Calculated properties

compound & system & method & remark & impurity-induced excess boundary resistance (resistance × area) [fΩ m²] & area-specific resistance [fΩ m²] & average probability of electron reflection [%] & Landauer conductance per unit area [×10¹⁵ S/m²] \\
\hline
Mg at the Σ = 5 (310)[001] symmetric tilt grain boundary in bcc W & taking the place of tungsten atoms, 1.26 solute atoms per square nanometre & r2SCAN + Landauer transport & this method missed its lab check on pure metals' clean boundaries; may not be converged & 0.22 & 1.36 & 54.1 & 0.3990 \\